Calculated properties

InGa3O6 in Cm
functional: r²SCAN
d$_h$: 19.4 pC/N
largest shear component of the piezoelectric tensor d$_{ij}$: 41.6 pC/N
k²_max (thickness-shear mode): 29.9 %